Computed values

Q: What does r2SCAN give for Zr2Ac2O7 [Fd-3m]?
A: The 1D u_rms(Ac) at 0 K is 0.031 Å, the 1D u_rms(Zr) at 0 K is 0.033 Å and the 1D u_rms(O) at 0 K is 0.058 Å.

Q: What does r2SCAN+U give for FeLuBa2O6 [Fm-3m]?
A: The phonon free energy F_ph(50 K) is 54 meV atom⁻¹, the phonon free energy F_ph(100 K) is 52 meV atom⁻¹, the phonon free energy F_ph(200 K) is 41 meV atom⁻¹, the phonon free energy F_ph(298 K) is 21 meV atom⁻¹, the phonon free energy F_ph(600 K) is -78 meV atom⁻¹ and the phonon free energy F_ph(1000 K) is -267 meV atom⁻¹.

Q: What does r2SCAN give for BiGaCo2Nb2 [I-42d] (remark: without LO-TO splitting)?
A: The ω_max(Γ) is 288 1/cm.

Q: What does r2SCAN give for germanium selenide [R3m]?
A: The frequency of the most intense IR-active phonon is 126 1/cm, the infrared intensity I_IR of the strongest IR-active phonon is 800 km/mol, the sum of IR intensities is 929 km/mol and the highest polar LO phonon frequency is 211 1/cm.